- VHfZrNbO8 (#82): PBE0+D3(BJ)-ATM maximum spin magnetic moment on a single atom 1.517 Bohr magnetons
- ordered Al0.5Ga0.5F3 (#148): DFT-PBE ε∞ (isotropic average) 2.101, n∞ (orientational average) 1.450, linear birefringence (e-ray index minus o-ray index) 0.003
- K2TaBiO6 (#225): DFT-PBE calculated gap between the highest occupied and lowest unoccupied levels 0.284 eV
- Au2Bi (Fd-3m), neutral Au vacancy, 24-atom cell, Bi-rich: PET-OMat-S (machine-learned potential) formation enthalpy 0.57 eV
- delafossite CuYO2 (#166), (11-20)-oriented surface, 7.0 Å thick layer: DFT-PBEsol ionization potential (IP) 3.99 eV
- TiNbSi4 (F222): rVV10 density of electronic states g(E) within roughly 0.4 eV on either side of the Fermi level 0.281 states/eV per atom
- Al6As5P (P31m): DFT-PBE ε∞ (isotropic average) 9.248
- Ga8P3As3Sb2 (Pm), neutral As-on-Ga antisite (site 2 of 8), 32-atom cell, from the pure elements: DFT (r2SCAN) (remark: doubtful) formation enthalpy 2.20 eV
- InI (Cmcm): DFT-PBEsol calculated lowest direct bandgap 0.902 eV
- α-SnS, (010)-oriented surface, 6.0 Å thick layer: optB86b-vdW ionization potential (IP) 5.31 eV; vs experiment: SnS (Pnma): ionisation energy 4.71 eV (single crystal, 300 K, XPS)
- Sn2FeTaO6 (#225): DFT (r2SCAN) (remark: not the ground state) net magnetization 0.50 μB/atom
- Li3BN2 (#136), Ge(B), 1 out of 4: DFT (r2SCAN) lattice parameter along the a axis 4.735 angstrom, length of lattice vector c 5.281 angstrom, average distance from the dopant site to its 2 nearest neighbors 1.763 angstrom, per-atom volume change ΔV/V0 7.402 %